[r2SCAN molecular dynamics] reconstructed β-Si3N4(0001) without any termination, one impact of a neutral 25 eV Ar atom, θ_in = 0°, aimed 0.1 Å from the topmost atom, here N, along a line 0.10 Å from N in the top level and 1.47 Å from Si 0.6 Å below the top level, surface at 0 K, depth below the host's top atom, negative if above (remark: one trajectory, not a mean): projectile depth d(t = 1.2 fs) = -3.37 angstrom, projectile depth d(t = 7.1 fs) = -2.72 angstrom, projectile depth d(t = 13.1 fs) = -2.07 angstrom, projectile depth d(t = 19.7 fs) = -1.44 angstrom, projectile depth d(t = 23 fs) = -1.19 angstrom, projectile depth d(t = 31.3 fs) = -0.78 angstrom
[PBE0-D3(BJ)//ωB97X-D3(BJ)] gas-phase reaction MoH2Cp2 + Si(OOH)(OSiH3)3 → MoH(OOSi(OSiH3)3)Cp2 + H2, second reactant: a molecular model of a hydroperoxide; surface modeled: silica (remark: not checked against measurements; another of the model's groups binds in the highest saddle, which may lie too low): singlet TS enthalpy relative to isolated reactants (T = 298 K) = 129.5 kJ/mol
[DFT-r2SCAN] In2O3 with an amorphous structure, O atom (bonded to 4 In; 3.19 Å from the defect) at interstitial H (charge -1; as a hydroxyl; nearest metals In at 2.5 Å, In at 2.6 Å, In at 2.7 Å, In at 2.8 Å and In at 2.9 Å) (remark: not checked against measurements; a learned potential made the glass; it may ionize in a larger cell; metals trap two of the electrons, and in HSE06 such forms are almost never as stable as charge +1; includes a lasting rearrangement of the glass; without the cell's charged background, about 0.2 eV higher per unit of positive charge; with the core hole its sign may differ): initial-state O 1s core-level binding energy shift relative to the O average in the defect-free film = 0.65 eV, ΔE_B(O 1s, initial state) with respect to the same site in the defect-free cell = -0.03 eV
[DD-r2SCAN] sapphire (Al2O3), carbon substituting for oxygen complexed with calcium substituting for aluminum, ground-state configuration in each charge state (remark: its two charges lie on unlike sites or axes; not checked against measurements): (-/+) level relative to the valence band maximum = 4.81 eV, pressure coefficient of ε(+1/-1) − E_V = -1 meV/GPa, ∂(E_CBM − ε(+1/-1))/∂P = 51 meV/GPa
[RPBE//rev-vdW-DF2] SiBrCH3 adsorbed on Si-terminated ZrSi2(021) (axes c < a < b) (remark: the same calculation in rev-vdW-DF2 missed its lab check): E_form using CH4, SiH4, HBr and H2 gases as references = -0.76 eV
[DFT-r2SCAN] rutile O2Sn (P42/mnm, No. 136), gold interstitial migration, path: the lowest for long-range travel along one line, charge +3 (remark: not checked against measurements): E_mig = 0.80 eV, activation volume for migration (positive when the barrier increases with pressure) = 0.0 Å^3, slope of migration energy vs. tensile biaxial strain in the (001) plane = -35 meV/%, strain sensitivity of the diffusion (migration) barrier, ∂E_m/∂ε, uniaxial stress along [100], tension positive = -7 meV/%
[ωB97M-V/SMD//B3LYP-D4] Y-O bond breaking by H3PO4(aq) in Y2O3 modeled as an Y(OH)2(H2O)-OY(OH)2(H2O) cluster, microsolvated by 3 extra waters, 1 mol/L etchant, metal binds the entering ligand first (remark: this method missed its lab check; in ωB97M-V/SMD it lies below a neighboring minimum, so is no barrier from that side; includes the metal's uptake of water; the metal may hold too few waters; forms with a further bridge, which can be much lower, were left out): ΔG_TS2 (Y-O bond forming + H transfer, T = 25 °C, relative to the free reactants) = -144.4 kJ/mol, G(TS3, Y-O breaking) − ΣG(isolated reactants) at 25 °C = -144.1 kJ/mol
[DFT-r2SCAN] WC (P-6m2), WC-type structure, in biaxial tension in (0001), equal strains in the plane, free along its normal: in-plane Cauchy stress (σ_1 + σ_2)/2 under 0.8% biaxial strain = 7.08 GPa, in-plane Cauchy stress (σ_1 + σ_2)/2 under 2% biaxial strain = 16.8 GPa, in-plane Cauchy stress (σ_1 + σ_2)/2 under 4% biaxial strain = 30.8 GPa, in-plane Cauchy stress (σ_1 + σ_2)/2 under 6% biaxial strain = 42.3 GPa, in-plane Cauchy stress (σ_1 + σ_2)/2 under 8% biaxial strain = 51.5 GPa, in-plane Cauchy stress (σ_1 + σ_2)/2 under 10% biaxial strain = 58.8 GPa
[r2SCAN on HSE06 geometries] GaN, aluminum substituting for gallium complexed with manganese substituting for gallium, charge +1, spin 3/2, about C1 symmetry, nucleus: Ga with 4 N at 1.93 to 2.00 Å, 3.19 Å from the atom with the most spin: C_Q(⁶⁹Ga) = 15.8 MHz, Voronoi atomic spin population ρ = 0.011 electrons
[binary-encounter-Bethe (BEB) theory on Hartree-Fock orbitals with an ωB97M-V threshold] gaseous IrI(CO), name: carbonyliodoiridium (remark: not checked against measurements; a ground state's spin is unsure): electron collisional ionisation rate coefficient in a Maxwellian plasma with kT_e = 2 eV = 7.2e-16 m³/s, electron collisional ionisation rate coefficient in a Maxwellian plasma with kT_e = 3 eV = 4.7e-15 m³/s
[r2SCAN ΔSCF] amorphous In-Ga-Zn oxide (In:Ga:Zn = 4:1:1), In atom (neighbours O at 2.13, 2.14, 2.14 and 2.15 Å; H at 1.85 Å; nearest metal In at 3.28 Å; 1.85 Å from the defect) at interstitial H (charge -1; as H on metal; nearest metals In at 1.8 Å, In at 2.1 Å, Zn at 3.0 Å, In at 3.1 Å and In at 3.4 Å) (remark: not checked against measurements; a learned potential made the glass; usually not the lowest form at this charge; without the cell's charged background, about 0.2 eV higher per unit of positive charge): XPS chemical shift ΔE_b of the In 3d level relative to its mean in the defect-free film = -0.05 eV
[DFT-r2SCAN] interstitial H in amorphous In-Hf-Zn oxide (In:Hf:Zn = 3:1:2), charge -1, with H bonded to In at 1.86 Å, In at 1.96 Å, and 2.63 Å from the nearest O (remark: a learned potential made the glass; this method's wavenumbers just missed their lab check): highest H vibrational frequency in the harmonic approximation = 1536 cm^-1, net charge on H by Bader partitioning = -0.47 e